Q: What does r2SCAN meta-GGA give for an N vacancy near the interface of SiO2 on Si3N4 (model 2) (0.0 Å into the amorphous Si3N4 from interface 1) (remark: one site in one model; one charge is only metastable; the glass itself may hold the carrier; the defect moves or rebonds away from this site; includes a wider rearrangement of the stack; its rebonding leaves an atom further out short of a bond; an unsure charge correction; the same calculation in HSE06 missed its lab check)?
A: The trap energy E_T − E_V for the +3/+1 transition, with respect to the a-Si3N4 valence band is -0.13 eV.